Simulation summary

Q: What does RPBE on r2SCAN geometries give for Hf diffusing by the vacancy mechanism in dinickel silicide (Ni$_2$Si) (Pnma, no. 62) (substitutional on the Ni site, paired with a Ni vacancy, b < a < c setting) (remark: not checked against measurements; activation energies built on it missed their lab check)?
A: The energy barrier for migration parallel to [100] is 1.75 eV, the upper bound on E$_m$ for in-plane migration in (001) is 1.80 eV, the upper bound on the migration barrier for three-dimensional diffusion is 2.05 eV and the E$_{saddle}$,max (solute hops) − E$_{min}$ (solute–vacancy pair) is 1.80 eV.

Q: What does TASK give for an In dangling bond (backed by two P and one O) with Si in place of the In near the interface of Al2O3 on In-terminated InP(001) (0.4 Å inside InP from interface 1, the cation-terminated top InP (001) surface capped by Al$_2$O$_3$) (remark: one site in one model; the defect moves or rebonds away from this site; the same calculation in HSE06 missed its lab check)?
A: The E$_t$ − E$_v$ (+2/+1), InP is 0.69 eV.

Task: estimate the B2GP-PLYP-D3(BJ)//ωB97X-D3(BJ) result for the gas-phase ion-pair formation e⁻ + PH(NEt2)2 → P(NEt2)2⁺ + H⁻ + e⁻ (remark: not checked against measurements).
Answer: thermochemical reaction threshold ΔE(0 K) 7.76 eV

Q: What does r2SCAN give for Ni at an interstitial site (Ni$_{\mathrm{i}}$) in zircon (ZrSiO$_4$) (in the lowest-energy configuration along its migration path) (remark: the supercell may bias an open shell's anisotropy; not checked against measurements)?
A: The lowest principal value of the force dipole tensor at defect charge q = +2, Fermi level at the top of the valence band (positive when it dilates the crystal) is 5.8 eV, the elastic dipole tensor, middle principal component, q = +2, E$_F$ at VBM, positive if the defect expands the lattice is 7.7 eV and the maximum principal elastic dipole, charge +2, E$_F$ − E$_{VBM}$ = 0 (positive for expansion) is 16.0 eV.

Q: What does HSE06 give for a Si-on-Hf antisite defect paired with a missing Hf atom (SiHf–VHf) in hafnium orthosilicate (HfSiO$_4$) (I4$_1$/amd, no. 141) (charge 0, spin 1, about C1 symmetry, nucleus: O with 1 Si at 1.70 Å and 1 Hf at 2.38 Å, 3.08 Å from the atom with the most spin)?
A: The p-orbital spin population in the atom's PAW sphere is 0.697 electrons.

Q: What does r2SCAN give for O trapped at a vacancy of Ni in NiSi2 (Fm-3m) (O next to 2 Si, including the vacancy's formation, O taken from O2 gas, removed Ni referred to the pure element) (remark: not checked against measurements)?
A: The solution energy without ZPE correction is 0.39 eV and the ZPE-corrected solution energy is 0.43 eV.

Q: What does r2SCAN+rVV10 give for an isolated Co adatom on Mo(110) with 25% Mg in the top layer (remark: functionals disagree on its spin; the added element's arrangement is assumed)?
A: The distance to the closest Mo atom at the transition state for the easiest surface hop is 2.29 angstrom, the height h at the TS of the most favorable hop, above the top atom of the clean surface is 1.52 angstrom, the atoms-in-molecules (AIM) charge at the saddle point of the minimum-barrier hop is -0.32 e and the abs(μ$_{spin}$) on the adatom (Hirshfeld, easiest-hop saddle) is 2.14 Bohr magnetons.

Task: estimate the RPBE//rev-vdW-DF2 result for the reaction SiH$_3$N(C(CH$_3$)(NCH(CH$_3$)$_2$))(CH(CH$_3$)$_2$)* → SiH$_2$N(C(CH$_3$)(NCH(CH$_3$)$_2$))(CH(CH$_3$)$_2$)* + H* on Ni/Si-terminated NiSi(010) (axes b < a < c) (remark: not checked against measurements; a lower, chelated state may have been missed; may include a sideways shift of the top layer, which this method favours).
Answer: reaction energy E$_{rxn}$, non-interacting separate adsorbates -0.78 eV

Task: estimate the PBEsol result for KTaO$_3$ (perovskite) ((110) film at +2% biaxial strain, space group Cmm2, pseudocubic axes a ≤ b, single domain at 0 K and fixed strain) (remark: the same calculation in r2SCAN+rVV10 missed its lab check; the cell is polar, so this may be a frozen ferroelectric's response; the soft mode is very sensitive to the pseudopotentials).
Answer: smallest principal component of the static permittivity tensor 35.1, median eigenvalue of the static permittivity tensor ε$_s$ 194 and largest principal component of the total (electronic + ionic) static dielectric tensor 315

Q: What does HSE06-D3(BJ)//r2SCAN+rVV10 give for the ligand transfer F* + TiCl4 → Cl* + TiFCl3, which hands Cl to a top Ga atom (originally bonded to 5 F) on GaF3(01-12) at its fivefold site (2.01 nm² cell) (remark: not checked against measurements)?
A: The E(most strongly bound state found) − E(separated reactants) is -1.90 eV.

Task: estimate the r2SCAN result for Ti diffusion along the coincidence interface of Ru(0001) with Si-terminated 3C-SiC(111) (coincidence-site match of 4:3 surface cells, θ = 30°, SiC strain 1.4%, 1.4%) (remark: this method missed its lab check; an idealized interface).
Answer: segregation energy, E$_{seg}$, with respect to the most stable bulk site in Ru (negative for attraction) -0.95 eV

Task: estimate the r2SCAN result for a Zn atom (bonded to 4 O; 3.76 Å from the defect) at an O vacancy (charge +2; the missing O was bonded to 1 In and 3 Zn; nearest metals Zn at 1.9 Å, Zn at 2.3 Å, In at 2.3 Å, Zn at 2.6 Å and Zn at 2.9 Å) in amorphous ternary oxide containing indium and zinc in a mole ratio of 1 to 2 (remark: not checked against measurements; a learned potential made the glass; without the cell's charged background, about 0.2 eV higher per unit of positive charge; with the core hole its sign may differ).
Answer: initial-state contribution to the Zn 1s binding energy shift from the average over Zn atoms in the defect-free film -0.14 eV and initial-state zinc 1s core-electron binding energy minus that of the same atom without the defect 0.09 eV